AsTe2 (P21/c)
functional: r2SCAN+D4
E$_{f}$: 0.02 eV atom⁻¹